{"compound": "C₉H₁₀N₄O₂S", "space_group": "P-1", "method": "r2SCAN+rVV10", "hole mass (at 11° from c) [m_e]": 1.7, "hole mass (at 19° from [11−1]) [m_e]": 7.6, "hole mass (at 10° from [1−10]) [m_e]": 12}
{"compound": "B2 Ba1 Mn1 O6", "space_group": "R-3", "method": "r2SCAN+U", "mean Bader charge (Ba) [e]": 1.68, "mean Bader charge (Mn) [e]": 2.11, "mean Bader charge (B) [e]": 2.41, "mean Bader charge (O) [e]": -1.44}
{"compound": "P2 S3 Sc6 Sn1", "space_group": "C2/m", "method": "r²SCAN", "volume [Å³ per atom]": 19.4}
{"compound": "Al1 Ir1 O6 Sr2", "space_group": "Fm-3m", "system": "iridium-193 Mössbauer spectra", "method": "r²SCAN", "isomer shift against Ir metal (Ir) [mm/s]": -0.32}
{"compound": "La5Mg4Ga", "space_group": "P4/mmm", "method": "r²SCAN", "resistivity times mean free path along worst axis [×10⁻¹⁶ Ω m²]": 68.7, "spin polarisation of current [%]": -11}
{"compound": "In1 La1 Y1", "space_group": "I4mm", "method": "r²SCAN", "mean Bader charge (La) [e]": 0.60, "mean Bader charge (Y) [e]": 0.99, "mean Bader charge (In) [e]": -1.59}
{"compound": "Zr3NbAl2C2", "space_group": "P3m1", "method": "r²SCAN", "permittivity at 633 nm (ε1)": 4.2, "permittivity at 633 nm (ε2)": 16}
{"compound": "Cl6 Gd1 Np1", "space_group": "C2", "method": "r2SCAN+rVV10 shifted to the HSE06 gap", "refractive index at long wavelengths": 1.72, "electronic permittivity": 2.96, "refractive index at 589 nm": 1.75, "birefringence at long wavelengths": 0.071, "birefringence at 589 nm": 0.084, "Abbe number": 35}
{"compound": "Cr2 O8 Rb1 Sc1", "space_group": "P-3m1", "method": "r²SCAN", "electrons per atom (filled shells, O 2p)": 4.7, "band centre from the valence band top (filled shells, O 2p) [eV]": -2.09}
{"compound": "Pd12 Sn3 Ta1", "space_group": "P4/mmm", "method": "r²SCAN", "formation energy [eV per atom]": -0.50}
{"compound": "Rh4Cu3Sb", "space_group": "I4/mmm", "method": "r²SCAN", "absorption of a small sphere in water (400 to 700 nm) [μm²/μm³]": 15, "absorption of a small sphere in water (700 to 1350 nm) [μm²/μm³]": 5.7}
{"compound": "Al2 Ba1 Mg6", "space_group": "P4/mmm", "method": "r²SCAN", "plasma frequency [eV]": 4.84, "rms Fermi velocity [×10⁵ m/s]": 7.71, "resistivity times mean free path [×10⁻¹⁶ Ω m²]": 17.0, "lowest plasma frequency [eV]": 4.72, "highest plasma frequency [eV]": 5.06, "resistivity times mean free path along best axis [×10⁻¹⁶ Ω m²]": 15.4}
{"compound": "In1 Pt2 Sc1 Sr1", "space_group": "I-4m2", "method": "r²SCAN", "colour CIELAB (L*)": 72, "colour CIELAB (a*)": 5, "colour CIELAB (b*)": 5, "colour CIELAB (C*)": 7}
{"compound": "B2 Rh5 Ti1 Y2", "space_group": "P4/mbm", "method": "r²SCAN", "electrons per atom (filled shells, Y 4d)": 2.1, "band centre from the Fermi level (filled shells, Y 4d) [eV]": -3.27, "electrons per atom (filled shells, Ti 3d)": 2.6, "band centre from the Fermi level (filled shells, Ti 3d) [eV]": -2.44, "electrons per atom (filled shells, Rh 4d)": 8.2, "band centre from the Fermi level (filled shells, Rh 4d) [eV]": -3.24}
{"compound": "As2 Cu3 Sr1", "space_group": "C2/m", "method": "r²SCAN", "reflectance (450 nm) [%]": 41, "reflectance (550 nm) [%]": 44, "reflectance (633 nm) [%]": 41, "reflectance (650 nm) [%]": 41}
{"compound": "AlSiO3", "space_group": "P-31m", "method": "r²SCAN", "mean Bader charge (Al) [e]": 2.60, "mean Bader charge (Si) [e]": 2.50, "mean Bader charge (O) [e]": -1.70}
{"compound": "K1 N2 Pu1", "space_group": "R-3m", "method": "r²SCAN", "formation energy [eV per atom]": -0.92}
{"compound": "Cu1 Mn1 Pd3", "space_group": "C2/c", "method": "r²SCAN", "states at the Fermi level [per eV per atom]": 0.35}
{"compound": "Ca2GaGe3", "space_group": "Cm", "method": "r²SCAN", "plasma frequency [eV]": 3.95, "rms Fermi velocity [×10⁵ m/s]": 6.29, "resistivity times mean free path [×10⁻¹⁶ Ω m²]": 21.3, "lowest plasma frequency [eV]": 3.55, "highest plasma frequency [eV]": 4.40, "resistivity times mean free path along best axis [×10⁻¹⁶ Ω m²]": 18.0}
{"compound": "orthorhombic MoRuP", "method": "r²SCAN", "reflectance (450 nm) [%]": 57, "reflectance (550 nm) [%]": 59, "reflectance (633 nm) [%]": 58, "reflectance (650 nm) [%]": 58}
{"compound": "Tl6SBr4", "space_group": "P4/mnc", "method": "r2SCAN+rVV10", "bulk over shear modulus": 1.76, "longitudinal sound speed [km/s]": 2.16, "transverse sound speed [km/s]": 1.23, "mean sound speed [km/s]": 1.37, "Debye temperature [K]": 129, "minimum lattice thermal conductivity [W/(m K)]": 0.26}
{"compound": "Br9 Li2 Rb3 U1", "space_group": "P-3m1", "method": "r2SCAN+U", "formation energy [eV per atom]": -1.82}
{"compound": "F7 Ni1 Rb3", "space_group": "P4/mbm", "method": "r2SCAN+U", "bulk over shear modulus": 2.33, "longitudinal sound speed [km/s]": 3.48, "transverse sound speed [km/s]": 1.82, "mean sound speed [km/s]": 2.03, "Debye temperature [K]": 237, "minimum lattice thermal conductivity [W/(m K)]": 0.61}
{"compound": "K1 Pt1 Rb1 Se2", "space_group": "Imm2", "method": "r2SCAN+rVV10", "electron density of states mass [m_e]": 2.5, "effective density of conduction states at 300 K [per cm³]": 9.7e+19, "distance to the next conduction band [eV]": 2.15, "hole mass [m_e]": 1.6, "hole density of states mass [m_e]": 3.7, "effective density of valence states at 300 K [per cm³]": 1.8e+20}